Simulation summary

the reaction BHOC(CH3)(CHC(CH3)(O))* → BOC(CH3)(CHC(CH3)(O))* + H* on Ru(10-15) by optB88-vdW//rev-vdW-DF2 (remark: the same calculation in rev-vdW-DF2 missed its lab check) → transition-state energy relative to the adsorbed reactant 0.06 eV
loss of one H atom from adsorbed Rh(C2H5)(PF3)2 to the Rh(111) surface, leaving Rh(C2H4)(PF3)2* and H* by RPBE//rev-vdW-DF2 → transition-state energy relative to the adsorbed reactant 0.85 eV